DFT results

Within r2SCAN meta-GGA, NbNi4Al (F-43m) is found to have an average DOS within approximately ±0.4 eV of the Fermi level of 0.862 states/eV per atom.